At the r2SCAN+rVV10 level, an inhibitor layer of 3-hexyne (bound by hexyne + H* → C6H11*) on amorphous HfO2 surface bearing 6.7 OH groups per nm² (0.8 molecules per nm² in a 1.19 nm² surface cell) (remark: one patch of a glass that a learned potential made; this layer may not form) shows a projected vdW area of the molecules per unit surface area, overlaps counted once of 0.28, a largest gap diameter of 8.2 angstrom and an average layer height above the surface, taken at the molecules' uppermost atoms of 4.7 angstrom.
According to ωB97X-D3(BJ), gaseous norbornadiene (name: bicyclo[2.2.1]hepta-2,5-diene) has a zero-point vibrational energy (ZPVE) of 3.549 eV.
At the r2SCAN+rVV10 level, the etch step (*N)2(*NH)SnF + HF(g) → (*N)2SnF2···*NH2 (HF adding across the Sn-N back bond (to *NH); Sn in place of the reacting Si atom) on (0001)-oriented β-Si3N4 covered by NH2 and NH species at respective areal densities of 6.0 and 6.0 per nm² (A_cell = 1.50 nm²) (remark: not checked against measurements) shows a pre-reaction adsorption energy (negative = favorable) of -0.79 eV and a product energy minus the sum of the isolated reactant energies of -1.29 eV.
According to rev-vdW-DF2, a 3-atom W cluster on the bare α-Al2O3(0001) surface (unreacted adsorbed state) (remark: the same calculation in r2SCAN+rVV10 missed its lab check; the flat form isn't level) has an energy of the heaped or upright form less the flat-lying form of 0.18 eV.
At the r2SCAN meta-GGA level, monoclinic P21/c ZrO2 with 6.25% cation-site Dy doping and 1.56% of O sites vacant for charge compensation (zero stress, one Zr30Dy2O63 special quasirandom structure (SQS)) (remark: not checked against measurements) shows an orientationally averaged ε∞ of 4.76.
According to LAK on r2SCAN geometries, an O atom (bonded to 4 Zn at 1.94 to 2.08 Å) in amorphous In-Zn oxide (In:Zn = 1:3) (defect-free, quenched sample 3) (remark: such values missed their lab check; a learned potential made the glass) has a C_Q(¹⁷O) of 3.16 MHz.
At the r2SCAN+rVV10 on rescaled rev-vdW-DF2 geometries level, Ga in place of one Mo atom 5.0 Å below the Si-terminated tetragonal MoSi2(112) surface (remark: the same calculation in rev-vdW-DF2 missed its lab check on pure metals) shows a substitution energy of Ga for Mo (Ga referenced to gas-phase GaH3 minus 3/2 H2, Mo to solid Mo) of 2.54 eV.
At the RPBE//rev-vdW-DF2 level, *CH3N(CH2)CH2CH(CH3)O → *CH3N(CH)CH2CH(CH3)O + *H over Ni(111) shows an intrinsic activation energy of the surface step, from the adsorbed reactant of 0.72 eV.
According to r2SCAN+rVV10//rev-vdW-DF2, the reaction 2 CoCp2(g) + 5/2 [Al(N(CH3)2)3]2(g) + 5/2 H2(g) → Co2Al5(s) + 15 CH3NCH2(g) + 10 C2H4(g) (remark: this method missed its lab check, putting depositions too far uphill) has an electronic reaction energy ΔEr of 24.69 eV, a reaction free energy at 200 °C with each gas at 1 bar of 8.22 eV, a reaction free energy at 300 °C with each gas at 1 bar of 5.08 eV and a reaction free energy at 400 °C with each gas at 1 bar of 1.97 eV.
At the harmonic transition-state theory on rev-vdW-DF2 level, the reaction Ta(NH)F4* → Ta(NH)F3* + F* on N-terminated ε-TaN(10-11) (remark: this method missed its lab check on barriers; the barrier may be too low, as DFT didn't follow the whole path) shows a log10 k_fwd (s⁻¹) at 200 °C of 11.3, a log10 k_fwd (s⁻¹) at 300 °C of 11.6, a log10 k_fwd (s⁻¹) at 400 °C of 11.8 and a log10 of the reverse rate constant in s⁻¹ at 300 °C, per site at unit coverages of 0.6.
According to GGA-PBEsol, Mg5Tl2 in No. 72 (geometry optimized at the r²SCAN level, axis convention c < a < b) has an a-axis ρ₀λ figure of merit in the constant-mean-free-path approximation of 15.8 ×10⁻¹⁶ Ω m², a product of bulk resistivity and electron mean free path for current along b, with constant mean free path of 13.9 ×10⁻¹⁶ Ω m², a c-axis ρ₀λ figure of merit in the constant-mean-free-path approximation of 16.0 ×10⁻¹⁶ Ω m² and a constant-mean-free-path ρλ (harmonic mean over the three principal axes) of 15.2 ×10⁻¹⁶ Ω m².
According to PBEsol (partly with r2SCAN force constants) + T-matrix and Boltzmann transport, the Si_Ga defect in ZnInGaO4 in No. 160 (ordered host, 1×10²⁰ defects per cm³ in charge state +1, excluding free-carrier scattering) (remark: the same calculation in r2SCAN missed its lab check on dopants that give free carriers; the defect's scattering is probably a little low; the real, disordered material conducts heat much less well) has a κL (⊥ c, 300 K) of 24.1 W/(m·K) and a lattice thermal conductivity along the c axis at 300 K of 18.0 W/(m·K).